According to LAK on r2SCAN geometries, a Zn atom (neighbours O at 1.95, 1.98, 1.99 and 2.00 Å; nearest metal Zn at 2.77 Å; 3.06 Å from the defect) at interstitial H (charge 0; as H on metal; nearest metals Zn at 1.7 Å, Zn at 1.7 Å, Zn at 2.5 Å, Zn at 2.9 Å and Zn at 3.0 Å) in a-InZnO (In:Zn = 1:5) (remark: a learned potential made the glass; the structure isn't a minimum in HSE06; the isotropic part lacks core polarization; this form is never the stable one in HSE06) has an isotropic value of the ⁶⁷Zn hyperfine A tensor of -7.4 MHz, a smallest-magnitude ⁶⁷Zn A-tensor principal component of -6.7 MHz, a principal ⁶⁷Zn hyperfine coupling constant of intermediate magnitude of -7.0 MHz and a ⁶⁷Zn HFC tensor principal value of greatest magnitude of -8.6 MHz.

At the r2SCAN+rVV10 level, one Ar atom in BSG dielectric containing four boron atoms per 15 silicon atoms (represented by Si30B8O72) (saddle-point configuration at one model cell's migration bottleneck, inside a ring containing 7 Si, 1 B and 8 O, centre 1.94 Å from the nearest atom of the guest-free glass, minimum guest–host distance 2.65 Å (Ar–O)) (remark: the glass is a bond-switching model) shows a Bader charge on Ar of -0.01 e, a maximum displacement magnitude among the glass matrix atoms of 0.73 Å and a glass deformation energy E_def of 0.75 eV.

At the RPBE level, the asymmetric 43.2° grain boundary (5 -8 4)/(-10 -2 1) (Σ35) in CsCl-type RhAl (remark: not checked against measurements) shows a grain-boundary energy γ_GB of 1.47 J/m2.

According to PBEsol on rescaled r2SCAN geometries, one hydrogen atom introduced into the amorphous W2N structure (in one cell, at the highest saddle of the easiest endless path, with nearby atoms W 1.88, W 1.91, W 2.01, W 2.36 Å away, without zero-point energy) (remark: not checked against measurements; the glass itself settled at a site, which makes this unsure; for H in metallic glasses such barriers are mostly above the measured ones; a learned potential made the glass) has an activation energy of the diffusion coefficient of 0.65 eV.

According to rev-vdW-DF2//r2SCAN+rVV10, benzaldehyde adsorbed on clean tungsten (110) surface (supercell area of 1.13 nm²) (remark: this method missed its lab check on desorption) has an adsorption energy of the intact molecule, negative when bound of -4.23 eV.

According to ωB97M-V/SMD//B3LYP-D4, the aqueous cleavage of the Ge-H bond of Ge(GeH3)2F-H (a cluster model of germanium) by HF2⁻ (3 further explicit waters, etchant at 1 mol/L, associative path) (remark: this method missed its lab check) has an E_el(reactant complex) − E_el(separated reactants) of -27.4 kJ/mol, an E_el(adduct intermediate) − E_el(separated reactants) of -39.2 kJ/mol, an electronic energy at the second saddle point (breaking Ge···H bond, transfer of H) with the separated reactants taken as zero of 60.9 kJ/mol and an E_el(product complex) − E_el(separated reactants) of -48.6 kJ/mol.

According to GGA-PBEsol, the band of the Ge-H stretch of GeH bonded to three Si (one mode per cell) at the reacting site before the step H* + H* → H2(g) (at neighbouring atoms of two dimers in one row (Si-H and Ge-H)) on (2×1)-reconstructed Si(001) with all other surface sites left bare (simulation cell of 2.4 nm²) (remark: not checked against measurements) has an IR intensity per cell with the field normal to the surface of 18 km/mol.

At the HSE level, Zn-Zr co-doped wurtzite GaN with 12.5% Zn and 12.5% Zr on the cation sites (relaxed lattice parameters and positions (zero stress), one Ga36Zn6Zr6N48 SQS, no configurational averaging) (remark: not checked against measurements) shows an a of 3.257 Å and a c-axis length of 5.203 Å.